DFT results

clean Ge(001)-2×1, strained by −3.0% in its plane, neutral Ga atom on Ge's site, 1.20 nm² cell
functional: r2SCAN+rVV10
⟨d(Ga–host)⟩ for the bonds of Ga in the top atomic layer: 2.48 Å
avg. Ga-host bond length (Ga in atomic layer 2): 2.46 Å
d̄(Ga–host), third layer, inter-row site: 2.43 Å
mean nearest-neighbour Ga–host distance in the third atomic layer, below a dimer row: 2.46 Å
mean nearest-neighbour Ga–host distance in the fourth atomic layer, between dimer rows: 2.42 Å
mean Ga–host bond distance at a fourth-layer site beneath a dimer row: 2.40 Å